First-principles data

compound & space group & system & method & remark & result \\
\hline
α-AlF$_{3}$ & #167 & C dopant on a F site (CF), with the pure elements as reservoirs & HSE06 & not checked against measurements & formation energy at the VBM for charge state -1 17.95 eV; formation energy at the VBM for charge state -2 27.18 eV; formation energy at the VBM for charge state -3 37.29 eV \\
zinc-blende GeSi & F-43m & Er on Ge's site, with chemical potentials relative to the elements of 0 eV for Er and 0 eV for Ge & r²SCAN with HSE06 band edges & not converged with the cell's size; the guest's 4f shell is frozen; not checked against measurements & formation energy at the VBM for charge state +1 2.20 eV; formation energy at the VBM for charge state 0 2.42 eV \\
rhombohedral NbLiO$_{3}$ & #161 & C interstitial defect (C$_\text{i}$), in the growth that favours it most, with chemical potentials relative to the elements of 0 eV for C & r²SCAN with HSE06 band edges & a lower state may be missing; not checked against measurements & formation energy at the VBM for charge state +2 -3.29 eV; formation energy at the VBM for charge state +1 1.28 eV; formation energy at the VBM for charge state 0 4.61 eV \\
B1 MgO & - & Sr dopant on a Mg site (SrMg), in the growth that favours it most, with chemical potentials relative to the elements of -0.08 eV for Sr and -0.11 eV for Mg & r²SCAN with HSE06 band edges & not checked against measurements & formation energy at the VBM for charge state 0 2.83 eV \\
Al$_{3}$YN$_{4}$ & #8 & B dopant on an Al site (BAl), an ordered alloy, on the 2a site with 4 N neighbours at a mean 1.92 Å, in the growth that favours it most, with chemical potentials relative to the elements of -0.43 eV for B and -0.94 eV for Al & r²SCAN with HSE06 band edges + a polaron self-interaction correction & the host itself is unstable; the chemical potentials are unsure; not checked against measurements & formation energy at the VBM for charge state +1 0.62 eV \\
rutile SnO$_{2}$ & #136 & Mn dopant on a Sn site (MnSn), in the growth that favours it most, with chemical potentials relative to the elements of -4.02 eV for Mn and -3.41 eV for Sn & r²SCAN with HSE06 band edges & the defect may not keep this charge in a larger cell; not checked against measurements & formation energy at the VBM for charge state +2 1.44 eV; formation energy at the VBM for charge state +1 0.82 eV \\
wurtzite InN & P63mc & Ce on In's site, with chemical potentials relative to the elements of -3.43 eV for Ce and 0 eV for In & r²SCAN with HSE06 band edges & an unsure finite-size correction; not checked against measurements & formation energy at the VBM for charge state +1 -0.81 eV; defect formation enthalpy with the Fermi energy at midgap -0.47 eV \\
monoclinic HfO$_{2}$ & #14 & Ru dopant on a Hf site (RuHf), in the growth that favours it most, with chemical potentials relative to the elements of 0 eV for Ru and -7.82 eV for Hf & r²SCAN with HSE06 band edges & not converged with the cell's size; not checked against measurements & formation energy at the VBM for charge state +3 -1.37 eV \\
alpha-SnO & - & B dopant on an O site (BO), in the growth that favours it most, with chemical potentials relative to the elements of -2.13 eV for B and -2.93 eV for O & r²SCAN+rVV10 with HSE06 band edges & an unsure finite-size correction; not checked against measurements & formation energy at the VBM for charge state +2 5.44 eV; defect formation enthalpy with the Fermi energy at midgap 5.71 eV \\
hawleyite (CdS) & - & Co interstitial defect (Co$_\text{i}$), in the growth that favours it most, with chemical potentials relative to the elements of 0 eV for Co & r²SCAN with HSE06 band edges & a lower state may be missing; not checked against measurements & formation energy at the VBM for charge state +2 -1.18 eV; formation energy at the VBM for charge state +1 0.08 eV; defect formation enthalpy with the Fermi energy at midgap 0.93 eV \\
B-Ta$_{2}$O$_{5}$ & - & Ru dopant on a Ta site (RuTa), in the growth that favours it most, with chemical potentials relative to the elements of -1.39 eV for Ru and -8.07 eV for Ta & r²SCAN with HSE06 band edges & not checked against measurements & formation energy at the VBM for charge state -3 10.59 eV; defect formation enthalpy with the Fermi energy at midgap 1.07 eV \\
bixbyite Dy$_{2}$O$_{3}$ & - & C dopant on an O site (CO), with the pure elements as reservoirs & HSE06 & the guest's 4f shell is frozen; not checked against measurements & formation energy at the VBM for charge state 0 9.29 eV; formation energy at the VBM for charge state -1 12.66 eV; formation energy at the VBM for charge state -2 16.76 eV \\
α-Al2O3 & R-3c & interstitial Pd, with the pure elements as reservoirs & HSE06 & a lower state may be missing; the guest may have taken a host atom's site; a hybrid suits this metal reservoir poorly; not checked against measurements & formation energy at the VBM for charge state +4 -2.46 eV; formation energy at the VBM for charge state +3 -0.93 eV \\
ordered Ge$_{0.25}$Si$_{0.75}$ & #115 & Mn interstitial defect (Mn$_\text{i}$), an ordered alloy, in the growth that favours it most, with chemical potentials relative to the elements of -0.83 eV for Mn & r²SCAN with HSE06 band edges & a lower state may be missing; not converged with the cell's size; not checked against measurements & formation energy at the VBM for charge state -1 3.71 eV \\
monoclinic ZrO$_{2}$ & - & Ba dopant on a Zr site (BaZr), in the growth that favours it most, with chemical potentials relative to the elements of -5.63 eV for Ba and -9.04 eV for Zr & r²SCAN with HSE06 band edges + a polaron self-interaction correction & not converged with the cell's size; not checked against measurements & formation energy at the VBM for charge state -1 6.82 eV \\
ZnTe & #216 & Ru dopant on a Zn site (RuZn), in the growth that favours it most, with chemical potentials relative to the elements of 0 eV for Ru and -0.45 eV for Zn & r²SCAN+rVV10 with HSE06 band edges & not checked against measurements & formation energy at the VBM for charge state +2 1.61 eV; formation energy at the VBM for charge state +1 1.80 eV; formation energy at the VBM for charge state 0 2.48 eV; formation energy at the VBM for charge state -1 3.62 eV; formation energy at the VBM for charge state -2 6.15 eV; defect formation enthalpy with the Fermi energy at midgap 2.46 eV \\
zinc-blende BP & #216 & Ta interstitial defect (Ta$_\text{i}$), in the growth that favours it most, with chemical potentials relative to the elements of -1.48 eV for Ta & r²SCAN with HSE06 band edges & a lower state may be missing; not checked against measurements & formation energy at the VBM for charge state +2 7.22 eV; formation energy at the VBM for charge state +1 7.41 eV; formation energy at the VBM for charge state 0 8.63 eV; formation energy at the VBM for charge state -1 10.21 eV; defect formation enthalpy with the Fermi energy at midgap 8.39 eV \\
zinc-blende InP & - & Ti interstitial defect (Ti$_\text{i}$), in the growth that favours it most, with chemical potentials relative to the elements of -1.98 eV for Ti & r²SCAN+rVV10 with HSE06 band edges & a lower state may be missing; not checked against measurements & formation energy at the VBM for charge state +2 1.50 eV; formation energy at the VBM for charge state +1 2.64 eV; defect formation enthalpy with the Fermi energy at midgap 2.91 eV \\
2H-MoS$_{2}$ & #194 & Ge dopant on a S site (GeS), in the growth that favours it most, with chemical potentials relative to the elements of -0.18 eV for Ge and -1.4 eV for S & r²SCAN+rVV10 with HSE06 band edges & not checked against measurements & formation energy at the VBM for charge state 0 2.52 eV; formation energy at the VBM for charge state -1 2.55 eV; formation energy at the VBM for charge state -2 3.55 eV; defect formation enthalpy with the Fermi energy at midgap 1.81 eV \\
3C-SiC & F-43m & Pb on C's site, in the growth that favours it most, with chemical potentials relative to the elements of 0 eV for Pb and -0.59 eV for C & r²SCAN with HSE06 band edges & not converged with the cell's size; an unsure finite-size correction; not checked against measurements & formation energy at the VBM for charge state +3 6.61 eV \\
fluorite CaF$_{2}$ & - & Si dopant on a Ca site (SiCa), in the growth that favours it most, with chemical potentials relative to the elements of 0 eV for Si and -4 eV for Ca & r²SCAN with HSE06 band edges & not checked against measurements & formation energy at the VBM for charge state +2 -8.80 eV; formation energy at the VBM for charge state +1 -1.77 eV; formation energy at the VBM for charge state 0 3.37 eV; formation energy at the VBM for charge state -1 11.16 eV; defect formation enthalpy with the Fermi energy at midgap 0.64 eV \\
ZrSiO$_{4}$ & #141 & La dopant on a Si site (LaSi), in the growth that favours it most, with chemical potentials relative to the elements of -8.22 eV for La and -7.11 eV for Si & r²SCAN with HSE06 band edges & not converged with the cell's size; an unsure finite-size correction; not checked against measurements & formation energy at the VBM for charge state +3 3.21 eV \\
Ge-I & - & P substitutional (PGe), in the growth that favours it most, with chemical potentials relative to the elements of -0.05 eV for P and 0 eV for Ge & r²SCAN with HSE06 band edges & an unsure finite-size correction; not checked against measurements & formation energy at the VBM for charge state +1 0.14 eV; formation energy at the VBM for charge state -1 2.15 eV; defect formation enthalpy with the Fermi energy at midgap 0.52 eV \\
ordered Sc$_{0.125}$Al$_{0.875}$N & #8 & Si interstitial defect (Si$_\text{i}$), an ordered alloy, in the growth that favours it most, with chemical potentials relative to the elements of 0 eV for Si & r²SCAN with HSE06 band edges & a lower state may be missing; not checked against measurements & formation energy at the VBM for charge state +1 4.41 eV; formation energy at the VBM for charge state -3 21.50 eV \\
c-BAs & - & Sb dopant on an As site (SbAs), in the growth that favours it most, with chemical potentials relative to the elements of 0 eV for Sb and 0 eV for As & r²SCAN with HSE06 band edges & not checked against measurements & formation energy at the VBM for charge state 0 1.31 eV; defect formation enthalpy with the Fermi energy at midgap 1.31 eV \\
beta-Si3N4 & P63/m & P on N's site, on the 6h site with 3 Si neighbours at a mean 1.74 Å, in the growth that favours it most, with chemical potentials relative to the elements of -0.11 eV for P and -2.04 eV for N & r²SCAN with HSE06 band edges & not converged with the cell's size; not checked against measurements & formation energy at the VBM for charge state +2 2.08 eV; formation energy at the VBM for charge state +1 2.13 eV; formation energy at the VBM for charge state 0 3.09 eV; formation energy at the VBM for charge state -1 8.38 eV; formation energy at the VBM for charge state -2 13.29 eV; defect formation enthalpy with the Fermi energy at midgap 3.09 eV \\
cubic TiSrO$_{3}$ & #221 & B dopant on a Ti site (BTi), in the growth that favours it most, with chemical potentials relative to the elements of -5.13 eV for B and -8.26 eV for Ti & r²SCAN with HSE06 band edges & not checked against measurements & formation energy at the VBM for charge state +3 -0.20 eV; formation energy at the VBM for charge state +2 0.91 eV; formation energy at the VBM for charge state +1 2.02 eV; formation energy at the VBM for charge state -1 3.60 eV; defect formation enthalpy with the Fermi energy at midgap 1.93 eV \\
alpha-GeTe & - & vanadium dopant on a Ge site, in the growth that favours it most, with chemical potentials relative to the elements of -1.49 eV for V and 0 eV for Ge & r²SCAN+rVV10 with HSE06 band edges & not checked against measurements & formation energy at the VBM for charge state 0 0.77 eV; defect formation enthalpy with the Fermi energy at midgap 0.77 eV \\
CuAu-ordered GaAlAs2 & P-4m2 & C on As's site, an ordered alloy, in the growth that favours it most, with chemical potentials relative to the elements of 0 eV for C and -0.86 eV for As & r²SCAN with HSE06 band edges & not checked against measurements & formation energy at the VBM for charge state -1 2.18 eV; defect formation enthalpy with the Fermi energy at midgap 1.26 eV \\
HfZrO4 & P21 & interstitial F, an ordered alloy, in the growth that favours it most, with chemical potentials relative to the elements of -2.81 eV for F & r²SCAN with HSE06 band edges & a lower state may be missing; not checked against measurements & formation energy at the VBM for charge state 0 2.92 eV; formation energy at the VBM for charge state -1 4.01 eV; defect formation enthalpy with the Fermi energy at midgap 1.16 eV \\
monoclinic As2Se3 & P21/c & interstitial Al, in the growth that favours it most, with chemical potentials relative to the elements of -2.13 eV for Al & r²SCAN+rVV10 with HSE06 band edges & a lower state may be missing; not checked against measurements & formation energy at the VBM for charge state +3 -0.14 eV; formation energy at the VBM for charge state +1 1.27 eV; defect formation enthalpy with the Fermi energy at midgap 2.27 eV \\
wurtzite CdSe & - & As dopant on a Cd site (AsCd), in the growth that favours it most, with chemical potentials relative to the elements of 0 eV for As and -1.22 eV for Cd & r²SCAN+rVV10 with HSE06 band edges & not checked against measurements & formation energy at the VBM for charge state +2 0.17 eV; formation energy at the VBM for charge state +1 0.17 eV; formation energy at the VBM for charge state -1 3.83 eV; defect formation enthalpy with the Fermi energy at midgap 0.97 eV \\